Crystal; Space group; Case; Theory; Remark; Result
cubic Au; Fm-3m; Ti solute atom at an Au lattice site, coherent TB on (111),; DFT-r2SCAN; not checked against measurements; "segregation energy at the site closest to the fault plane (negative = bound) 0.075 eV; E_seg at the most stable site near the fault, negative for binding 0.011 eV"
cubic SiC; F-43m; C substituting for Si at an intrinsic stacking fault (ISF) on (111), net charge 0 e; PBEsol on rescaled r2SCAN geometries (VASP); not checked against measurements; "segregation energy at the site closest to the fault plane (negative = bound) 0.013 eV; E_seg at the most stable site near the fault, negative for binding -0.020 eV"
cubic Ag; Fm-3m; Co solute atom at an Ag lattice site, coherent TB on (111),; DFT-r2SCAN; "not checked against measurements; an electronic state is unsure"; "segregation energy at the site closest to the fault plane (negative = bound) 0.080 eV; E_seg at the most stable site near the fault, negative for binding 0.005 eV"
cubic GaSb; F-43m; Y solute atom at an Ga lattice site, coherent TB on (111),, ortho-twin, in the 0 charge state; HSE06 on r2SCAN geometries; not checked against measurements; "segregation energy at the site closest to the fault plane (negative = bound) -0.072 eV; E_seg at the most stable site near the fault, negative for binding -0.091 eV"
tetragonal WSi2; I4/mmm; substitutional Ta on the W site at a stacking fault on the (110) plane, 1/4[1-11] translation across the fault plane; DFT-r2SCAN; not checked against measurements; "segregation energy at the site closest to the fault plane (negative = bound) -0.076 eV; E_seg at the most stable site near the fault, negative for binding -0.113 eV"
cubic GaAs; F-43m; Fe substituting for Ga at an intrinsic stacking fault (ISF) on (111), net charge 0 e; r2SCAN (VASP); not checked against measurements; "segregation energy at the site closest to the fault plane (negative = bound) -0.032 eV; change in the fault energy per 1% of sites (of the Ga sites, estimated for a dilute random solution) -0.8 mJ/m²"
cubic Cu; Fm-3m; aluminum at a substitutional copper site at the extrinsic stacking fault on the (111) plane; DFT-r2SCAN; not checked against measurements; "segregation energy at the site closest to the fault plane (negative = bound) -0.049 eV; E_seg at the most stable site near the fault, negative for binding -0.054 eV"
cubic Ru; Fm-3m; Pt substituting for Ru at an intrinsic stacking fault (ISF) on (111); r2SCAN (VASP); not checked against measurements; "segregation energy at the site closest to the fault plane (negative = bound) 0.450 eV; E_seg at the most stable site near the fault, negative for binding -0.028 eV"